Calculated properties

* Fe3Mn5 (I4/mmm, tetragonal): MACE-MPA-0 (machine-learned potential) (remark: without LO-TO splitting) highest-frequency Γ mode without LO–TO splitting 155 cm-1
* Cd2SeTe (R3m): PBEsol Voigt–Reuss–Hill shear modulus 14.75 GPa, polycrystalline Young's modulus (Hill) 39.98 GPa, ΔE relative to P3m1 -2.88 meV/atom